Simulation summary

Compound & Symmetry & Case & Method & Density of states within about 0.4 eV of the Fermi level [states/eV per atom] & Spin polarisation near the Fermi level [%] & Net spin moment of the cell [μB] & Largest spin moment on one atom [μB] \\
\hline
NbMo$_{5}$Ir$_{2}$ & P$\bar{4}$m2 & Fe$_{Mo}$ (site 1 of 2), sublattice concentration 1/20 & r2SCAN+rVV10 & 0.950 & -3.07 & 2.763 & 2.968 \\